First-principles data

* BeCdSn2As4 (I-4), Si substituting for Sn (site 2 of 2), 1 in 8: rSCAN (remark: doubtful: it includes the strain energy of another functional's geometry) energy of substitution 0.00 eV
* LaPt2Ga (Pnma, No. 62), Al atom occupying a Pt lattice site (Al_Pt) (5-fold site), substitution level 1/16: HSE06 hybrid DFT energy of substitution 1.13 eV